{"formula": "gas-phase dissociative electron attachment e⁻ + RhCp(C4H6) → RhCp⁻ + 1,3-C4H6", "case": "ligand: butadiene", "xc": "ωB97M-V//ωB97X-D3(BJ)", "remark": "not checked against measurements", "0 K thermochemical threshold energy [eV]": 2.55}